| formula | system | method | remark | shortest bond length Ir-Ir [Å] | longest bond length Ir-Ir [Å] | bond length Ir-I (to the adsorbate) [Å] |
|---|---|---|---|---|---|---|
| bare Ir(111) | surface Ir atom (bonded to 9 Ir, and to I of the adsorbate; level with the adsorbate-free surface's top heavy atom; one of 6 alike) beside reacted HfI4 (split into HfI3 (on Ir) and I (on Ir)), coverage 0.98 per nm² | r2SCAN+rVV10 | other products may be lower | 2.67 | 2.76 | 2.69 |